| compound | symmetry | case | method | modulus of rigidity (Hill average) [GPa] | E_Hill [GPa] | elastic constant C11 [GPa] | elastic constant C12 [GPa] | elastic constant C44 [GPa] | maximum local spin moment [μB] |
|---|---|---|---|---|---|---|---|---|---|
| cubic NiTiF6 | Fm-3m, no. 225 | on the lattice of NiZrF6 | DFT (PBE) | 27.26 | 68.19 | 95.23 | 20.83 | 22.09 | 1.751 |